Simulation summary

Formula & Space group & System & Functional & Remark & Result \\
\hline
sapphire (Al$_{2}$O$_{3}$) & - & yttrium on the aluminum site complexed with carbon on the oxygen site, charge +1, spin 1/2, about C1 symmetry, nucleus: Al with 5 O at 1.86 to 1.99 Å and 1 C at 2.10 Å, 2.1 Å from the atom with the most spin & HSE06 & a lower, rearranged state exists; the isotropic part lacks core polarization & isotropic ²⁷Al hyperfine coupling a 38.3 MHz; axial ²⁷Al hyperfine coupling b (A∥ = a + 2b) 6.73 MHz \\
Q³ α-cristobalite SiO$_{2}$(101) surface (4.9 SiOH nm⁻²) & - & band of the Si-O stretch of O bonded to Mo and Si (one mode per cell) at the reacting site after the step O-MoOCl3* + H2O → O-MoOCl2(OH)* + HCl (earlier: MoOCl4 binds at O-H and loses Cl as HCl), 1.6 nm² cell & rev-vdW-DF2 & the product may have lower forms & mean length of the stretching bonds 1.640 Å \\
wurtzite GaN & P6$_{3}$mc, No. 186 & gallium vacancy complexed with aluminum on the gallium site, charge -3, C1 symmetry, further mode above the host's phonon bands: the 2nd highest of 3, largest on an N with 3 Ga as neighbours & r²SCAN & - & harmonic wavenumber 792 cm-1 \\
unmodified gold (111) & - & ordered monolayer of the carboxylic acid C7H6O2 (R-COOH → RCOO* + ½ H2, R = phenyl) & BEEF-vdW on rev-vdW-DF2 geometries & this kind of calculation missed its lab check; without the herringbone reconstruction & packing density with the lowest energy per molecule (out of 3.43, 3.92 and 4.58) 4.58 molecules/nm² \\
2H-WSe$_{2}$:O (P63/mmc, [O] = 3.2×10²⁰ cm⁻³, 1% of Se sites) & - & bulk layered crystal, periodic array of neutral dopants, at the undoped r2SCAN+rVV10 lattice, no spin-orbit coupling & r²SCAN on r²SCAN+rVV10 geometries & not checked against measurements & band velocity relative to the undoped band's (corrected for the array's band folding, conduction band, at the level that one electron per dopant would reach) 0.97; spectral weight kept by the unfolded band (conduction band, at the level that one electron per dopant would reach) 98 %; share of the band on O (conduction band, at the level that one electron per dopant would reach) 0.2 %; share of the band on the replaced atom before doping (conduction band, at the level that one electron per dopant would reach) 0.3 % \\
*MoOI$_{3}$ → *MoI$_{3}$ + *O on Mo$_{5}$Si$_{3}$(110) (Si-terminated) & - & - & harmonic transition-state theory on optB88-vdW//rev-vdW-DF2 & the same calculation in rev-vdW-DF2 missed its lab check on barriers & log10 of the forward rate constant in s⁻¹ (200 °C) 10.9; log10 of the forward rate constant in s⁻¹ (300 °C) 11.3; log10 of the forward rate constant in s⁻¹ (400 °C) 11.5; log10 of the backward rate constant in s⁻¹ (300 °C, per site at unit coverages) -0.4 \\
Al$_{7}$BN$_{8}$ & Cm, No. 8 & palladium on the boron site, an ordered alloy, with the pure elements as reservoirs & rev-vdW-DF2 with HSE06 band edges & not converged with the cell's size; not checked against measurements & formation energy with Fermi level in mid gap 4.08 eV; most stable charge with Fermi level in mid gap -1 e \\
amorphous phase of In-Ga-Zn-O with 2:1:1 cation stoichiometry & - & In atom (with a share of the trapped electrons; neighbours O at 2.12, 2.16, 2.29 and 2.34 Å; nearest metal In at 3.02 Å; 2.07 Å from the defect) at an O vacancy holding one H (charge -1; as H on metal; the missing O was bonded to 2 In and 1 Ga; nearest metals In at 2.0 Å, In at 2.1 Å, Ga at 2.1 Å, Zn at 2.7 Å and Zn at 3.2 Å) & r²SCAN ΔSCF & not checked against measurements; a learned potential made the glass; it may ionize in a larger cell; metals trap two of the electrons, and in HSE06 such forms are almost never as stable as charge +1; without the cell's charged background, about 0.2 eV higher per unit of positive charge & core-level In 3d binding-energy shift (relative to its element's mean in the defect-free film) -0.80 eV \\
NiAl & Pm$\bar{3}$m, No. 221 & potassium on the nickel site, rich limits set by the pure elements or spontaneous vacancies, ignoring other compounds & RPBE on r²SCAN geometries & not checked against measurements; may not be converged with the cell's size & solution energy (Ni-rich, K from bulk K) 6.69 eV; solution energy (Al-rich, K from bulk K) 5.65 eV \\
c-BN & - & nitrogen vacancy complexed with beryllium on the boron site, charge -1, spin 1/2, about Cs symmetry, nucleus: N with 3 B at 1.52 to 1.53 Å and 1 Be at 1.70 Å, 4.06 Å from the atom with the most spin & HSE06 & - & principal ¹⁴N hyperfine value (smallest in size) 2.74 MHz; principal ¹⁴N hyperfine value (middle in size) 2.82 MHz; principal ¹⁴N hyperfine value (largest in size) 4.87 MHz; core-polarization part of the isotropic ¹⁴N hyperfine coupling -0.60 MHz \\
C on Ga's site with added H near the interface of Si3N4 on the polar faces of GaN & - & 0.5 Å into the GaN from interface 1, the Ga face, (0001), of GaN against Si3N4 & r²SCAN & one site in one model; includes a wider rearrangement of the stack; not checked against measurements & binding energy (positive if bound) relative to a free H atom (charge +1 before and after) 2.74 eV; binding energy (positive if bound) relative to a free H atom (charge 0 before and after) 3.77 eV; binding energy (positive if bound) relative to a free H atom (charge -1 before and after) 3.02 eV; binding energy (positive if bound) relative to a free H atom (charge -2 before and after) 3.45 eV; binding energy (positive if bound) relative to a free H atom (Fermi level at the CBM of GaN) 3.45 eV \\
gas-phase oxidative addition of H2O to IrCl3 to form IrH(OH)Cl3 & - & - & ωB97X-D3(BJ) & - & Hirshfeld charge on the Ir in the product 0.43 e \\